First-principles data

At the r2SCAN+U level, KPdVF₇ [C2/c] shows a mass per unit volume of 3.25 g/cc.